Task: estimate the r2SCAN result for Au₃NO₃Se in R3c.
Answer: elastic constant C33 81.90 GPa, elastic constant C44 20.17 GPa, Poisson's ratio (Hill average) 0.384, longitudinal speed of sound in a polycrystal 2.867 km/s, transverse speed of sound in a polycrystal 1.245 km/s and elastic Debye temperature 166.9 K

Q: What does PBEsol give for AsBaBiO₆ in P312?
A: The elastic constant C33 is 107.0 GPa, the elastic constant C44 is 33.67 GPa, the Poisson's ratio (Hill average) is 0.317, the longitudinal speed of sound in a polycrystal is 4.800 km/s, the transverse speed of sound in a polycrystal is 2.486 km/s and the elastic Debye temperature is 332.7 K.

Q: What does r2SCAN give for Sb₄Sc₅Se in I4/m?
A: The elastic constant C33 is 167.6 GPa, the elastic constant C44 is 32.83 GPa, the Poisson's ratio (Hill average) is 0.244, the longitudinal speed of sound in a polycrystal is 4.971 km/s, the transverse speed of sound in a polycrystal is 2.892 km/s and the elastic Debye temperature is 329.2 K.

Task: estimate the PBEsol result for Sc2Rh4ZnSn in R-3m.
Answer: elastic constant C33 302.2 GPa, elastic constant C44 73.98 GPa, Poisson's ratio (Hill average) 0.299, longitudinal speed of sound in a polycrystal 5.535 km/s, transverse speed of sound in a polycrystal 2.963 km/s and elastic Debye temperature 397.1 K

Task: estimate the PBEsol result for NiTa₄ in I4/m.
Answer: elastic constant C33 272.9 GPa, elastic constant C44 59.01 GPa, Poisson's ratio (Hill average) 0.389, longitudinal speed of sound in a polycrystal 4.171 km/s, transverse speed of sound in a polycrystal 1.780 km/s and elastic Debye temperature 235.9 K

Task: estimate the r2SCAN result for AsBaPd in P6̄m2.
Answer: elastic constant C33 93.59 GPa, elastic constant C44 24.83 GPa, Poisson's ratio (Hill average) 0.327, longitudinal speed of sound in a polycrystal 3.846 km/s, transverse speed of sound in a polycrystal 1.949 km/s and elastic Debye temperature 218.9 K

Q: What does r2SCAN+D3(BJ) give for CdSe in P6₃/mmc (C2/m symmetry prior to optimization)?
A: The elastic constant C33 is 75.64 GPa, the elastic constant C44 is 17.99 GPa, the energy relative to the NiAs type structure is -12.05 meV/atom and the Poisson's ratio (Hill average) is 0.382.
When CdSe (P63mc) is measured, the Poisson's ratio is 0.37.

Task: estimate the r2SCAN result for CuSb₂Sn in I4̄2d.
Answer: elastic constant C33 64.45 GPa, elastic constant C44 11.78 GPa and Poisson's ratio (Hill average) 0.418

Task: estimate the PBEsol result for AsLaPd₆ in P4/mmm.
Answer: elastic constant C33 183.0 GPa, elastic constant C44 52.89 GPa, Poisson's ratio (Hill average) 0.397, longitudinal speed of sound in a polycrystal 4.217 km/s, transverse speed of sound in a polycrystal 1.742 km/s and elastic Debye temperature 231.1 K

Task: estimate the r2SCAN result for BaTl2Se2O8 in R-3m.
Answer: elastic constant C33 56.54 GPa, elastic constant C44 14.32 GPa and Poisson's ratio (Hill average) 0.383

Q: What does PBEsol give for Bi₂Hf₆Hg in P6̄2m?
A: The elastic constant C33 is 148.7 GPa, the elastic constant C44 is 60.23 GPa, the Poisson's ratio (Hill average) is 0.320, the longitudinal speed of sound in a polycrystal is 3.615 km/s, the transverse speed of sound in a polycrystal is 1.859 km/s and the elastic Debye temperature is 220.8 K.

Q: What does r2SCAN+D3(BJ) give for Sb2S2Se in R-3m?
A: The elastic constant C33 is 38.82 GPa, the elastic constant C44 is 19.41 GPa and the Poisson's ratio (Hill average) is 0.246.

Q: What does r2SCAN give for 2H-CSi?
A: The elastic constant C33 is 577.5 GPa, the elastic constant C44 is 165.7 GPa, the Poisson's ratio (Hill average) is 0.157, the Vickers hardness (empirical estimate) is 30.57 GPa, the longitudinal speed of sound in a polycrystal is 12.43 km/s and the transverse speed of sound in a polycrystal is 7.925 km/s.
Measurements on CSi (phase not stated) find a Poisson's ratio of 0.14 (ceramic grade CSi-2), a Vickers hardness of 2600 kgf/mm², a longitudinal speed of sound of 13.06 km/s and a transverse speed of sound of 7485 m/s (ceramic).

Task: estimate the r2SCAN result for PdWZr₆ in I4/mmm (using the Nb₆WPd cell parameters).
Answer: elastic constant C33 242.5 GPa, elastic constant C44 67.83 GPa, Poisson's ratio (Hill average) 0.392, longitudinal speed of sound in a polycrystal 5.123 km/s, transverse speed of sound in a polycrystal 2.160 km/s and elastic Debye temperature 280.9 K

Q: What does HSE06 give for CuP₂Zr₆ in P6̄2m?
A: The elastic constant C33 is 203.7 GPa, the elastic constant C44 is 91.31 GPa, the Poisson's ratio (Hill average) is 0.258, the longitudinal speed of sound in a polycrystal is 6.032 km/s, the transverse speed of sound in a polycrystal is 3.445 km/s and the elastic Debye temperature is 428.6 K.

Task: estimate the PBEsol result for BaCa₂CdMgZn₂ in R3m.
Answer: elastic constant C33 21.79 GPa, elastic constant C44 11.78 GPa, Poisson's ratio (Hill average) 0.310, longitudinal speed of sound in a polycrystal 3.167 km/s, transverse speed of sound in a polycrystal 1.663 km/s and elastic Debye temperature 179.4 K